an O vacancy with 2 La substituting for 2 neighboring Hf near the a-HfO2/a-SiO2 interface (distance from interface 1 into the amorphous HfO2: 2.7 Å) was studied in HISS (remark: one site in one model; includes a wider rearrangement of the stack; involves a charge at which the stack's own anions bond to each other; the same calculation in HSE06 missed its lab check), where its thermodynamic charge-state transition energy (+2/0) measured from the valence band top of amorphous HfO2 equals 1.77 eV. Within HSE06-D3(BJ)//r2SCAN+rVV10 with a ωB97M-V cluster correction, the etch step (*Ge)SiI3 → *GeI + SiI2(g) (SiI2 leaving) on H-terminated Ge(111) (one H per surface Ge atom) (simulation box with 1.25 nm² in-plane area) (remark: r2SCAN+rVV10 missed its lab check on desorption) is found to have a rxn energy (to sep. products) of 1.80 eV and a desorption energy of the gas-phase product of 0.77 eV. Within r2SCAN+rVV10, Hf0.5Zr0.5O2 (Pca2₁) doped with Ti at 12.5% of the cation sublattice (ε = 0% (biaxial), (111) film, Hf14Zr14Ti4O64 SQS supercell, uniform P reversal, oxygen moving across the cation planes via a Pbcm structure) (remark: this method missed its lab check; real films switch at far lower fields) is found to have an intrinsic coercive field from the maximum slope of the switching path, forward of 13.4 MV/cm and an intrinsic E_c from the steepest slope of the path (backward) of 13.9 MV/cm. Substitutional F on the O site paired with substitutional Mg on the Al site in theta-Al2O3 (charge +1, spin 1/2, on the O site with 3 Al at a mean 1.83 Å and the Al site with 6 O at a mean 1.93 Å, about C1 symmetry, nucleus: F with 2 Al at 1.78 to 2.09 Å and 1 Mg at 2.13 Å, part of the defect, 3.11 Å from the atom with the most spin) was studied in HSE06 hybrid DFT (remark: HSE06, which gave the structure, may spread the hole too far; in a test radical the isotropic part was over 25% off the all-electron value), where its ¹⁹F isotropic hyperfine interaction A_iso equals -3.06 MHz and its anisotropic ¹⁹F hyperfine constant b (A∥ = a + 2b) equals 1.45 MHz. Al(N(CH3)2)(acac) adsorbed on Al-terminated Ni2Al3(10-11) (acac: acetylacetonate) was studied in rev-vdW-DF2 (remark: this method missed its lab check), where its formation energy relative to Al(s), CH4(g), H2O(g), NH3(g) and H2(g) equals 2.61 eV. Within HISS + one-dimensional multiphonon theory with HSE06 coupling, substitutional vanadium on the Zn site in zinc-blende ZnS (F-43m) (M_tot = 2 μ_B at q = +1, M_tot = 3 μ_B at q = 0) (remark: other routes probably dominate; such values missed their lab check badly, and real capture can be far faster) is found to have a direct multiphonon hole capture cross-section at 300 K, charge state 0 of 7e-24 cm². Substitutional Ti on the Al site paired with substitutional Zr on the Al site in w-AlN (charge +1, spin 1/2, about Cs symmetry, nucleus: Al with 4 N at 1.86 to 1.90 Å, 3.23 Å from the atom with the most spin, mean of 2 alike) was studied in HSE06 hybrid DFT, where its ²⁷Al C_Q equals -3.20 MHz, its quadrupole asymmetry parameter equals 0.57, its spin-up minus spin-down electron count in the atom's Voronoi cell equals 0.004 electrons, its spin-up minus spin-down p occupation in the atom's PAW sphere equals 0.001 electrons and its N_d↑ − N_d↓ in the atom's PAW sphere equals 0.001 electrons. Substitutional Te on the P site in zinc-blende BP (F-43m) was studied in r2SCAN with HSE06 band edges (remark: a further charge may be stable; this method missed its lab check), where its highest thermodynamically stable charge state equals 1 e and its lower end of the stable charge-state range equals 0.00 e. Within optB88-vdW//rev-vdW-DF2, the reaction Rh(CH2CHCH2)(CO)2* → Rh(CO)2* + CH2CHCH2* on Rh(100) (remark: the same calculation in rev-vdW-DF2 missed its lab check; it probably has a faster way to split) is found to have a forward barrier E_a,fwd, referenced to the adsorbed reactant of 0.16 eV and a transition-state energy referenced to the vapor-phase reactant of -3.43 eV. Within r2SCAN on r2SCAN+rVV10 geometries, intact adsorbed Zr(NMe2)4 on bare, unpassivated (100) MgO (θ = 0.71 nm⁻²) is found to have a ΔVL on adsorption with respect to the adsorbate-free substrate of -0.06 eV. Within r2SCAN meta-GGA, a Ga atom (bonded to 4 O; 3.74 Å from the defect) at an O vacancy with one H 3.0 Å away (charge -1; as H on metal; the missing O was bonded to 2 Ga and 2 Zn; the metals nearest to the vacant site are Ga at 1.1 Å, Ga at 1.7 Å, Zn at 2.5 Å, Ga at 3.2 Å and Zn at 3.4 Å) in a-Ga-Zn-O (cation ratio Ga:Zn = 2:1) (remark: such values missed their lab check; a learned potential made the glass; metals trap two of the electrons; includes a lasting rearrangement of the glass) is found to have a ⁷¹Ga C_Q of -18.6 MHz and a η (EFG) of 0.65. Within r2SCAN meta-GGA, cubic Ni3Si (Pm-3m) (L12, pulled along [111], free to relax laterally and in shear) (remark: past the first instability in r2SCAN) is found to have a transverse strain ε_⊥ orthogonal to [1-10] and the load under an applied tensile strain of 10% of -1.8 %, a transverse strain ε_⊥ orthogonal to [1-10] and the load under an applied tensile strain of 12.5% of -2.1 %, a transverse strain ε_⊥ orthogonal to [1-10] and the load under an applied tensile strain of 15% of -2.4 %, a transverse strain ε_⊥ orthogonal to [1-10] and the load under an applied tensile strain of 17.5% of -2.7 %, a transverse strain ε_⊥ orthogonal to [1-10] and the load under an applied tensile strain of 20% of -2.9 % and a transverse strain ε_⊥ orthogonal to [1-10] and the load under an applied tensile strain of 22.5% of -3.1 %.